First-principles data

* Si, $\mathrm{B_{Si}}$-$\mathrm{Zn_{Si}}$, charge 0, spin 1/2, about Cs symmetry, nucleus: Si with 4 Si at 2.35 to 2.36 Å, 3.79 Å from the atom with the most spin, mean of 2 alike: hybrid DFT (HSE06) (remark: the ground state is unsure; probably depends on the cell's size; the isotropic part lacks core polarization) ²⁹Si isotropic hf coupling (A$_{xx}$ + A$_{yy}$ + A$_{zz}$)/3 -5.17 MHz, ²⁹Si anisotropic HFCC A$_{aniso}$ (A∥ = A$_{iso}$ + 2A_aniso) -2.71 MHz